tetragonal Tl2SCl4IBr (space group I4mm, tetragonal)
functional: DFT-LDA
ΔH_f: -0.70 eV atom⁻¹

ScTaC2 (space group R3m)
functional: RPA@r2SCAN
remark: doubtful: it includes the strain energy of another functional's geometry
ΔH_f: -0.41 eV atom⁻¹

orthorhombic Pt4AgTi3Cu2 (space group Pmmm, orthorhombic)
functional: revTPSS
remark: doubtful: it includes the strain energy of another functional's geometry
ΔH_f: -0.54 eV atom⁻¹

monoclinic InPbI2Br (space group Cm, monoclinic)
functional: WC
remark: doubtful: it includes the strain energy of another functional's geometry
ΔH_f: -0.74 eV atom⁻¹

trigonal Y2ZrCu3 (space group P-3m1, trigonal)
functional: DFT (r2SCAN)
ΔH_f: -0.14 eV atom⁻¹

InGa2P3 (space group Cmc21)
functional: DFT (r2SCAN)
ΔH_f: -0.45 eV atom⁻¹

monoclinic Ba2Pd2TeSe (space group C2/m, monoclinic)
functional: GAM
ΔH_f: -0.98 eV atom⁻¹

MnCoTe (space group F-43m)
functional: hybrid DFT (HSE06)
ΔH_f: -0.11 eV atom⁻¹

tetragonal Hf2Zn (space group I4/mmm, tetragonal)
functional: DFT (PBEsol)
ΔH_f: -0.18 eV atom⁻¹

trigonal CdSnSe (space group P3m1, trigonal)
functional: DFT (PBEsol)
ΔH_f: -0.22 eV atom⁻¹

tetragonal KGaSnS4 (space group I-4, tetragonal)
functional: r2SCAN+D3(BJ)
ΔH_f: -0.95 eV atom⁻¹

cubic Li3Ga (space group Fm-3m, cubic)
functional: rMS-RPBEl
ΔH_f: -0.19 eV atom⁻¹

LaNiSn2Ge (space group I4mm)
functional: MACE-MPA-0 (machine-learned potential)
ΔH_f: -0.55 eV atom⁻¹

hexagonal Cu5Ag (space group P-6m2, hexagonal)
functional: vdW-DF
ΔH_f: 0.08 eV atom⁻¹

tetragonal BaZrPb2O6 (space group P4mm, tetragonal)
functional: SevenNet-l3i5 (machine-learned potential)
remark: doubtful: it relaxed to a cell whose proportions differ from the given one's by over 8%
ΔH_f: -2.04 eV atom⁻¹

Li4CaBi2 (space group R-3m)
functional: PET-OMat-S+D3(BJ) (machine-learned potential)
ΔH_f: -0.67 eV atom⁻¹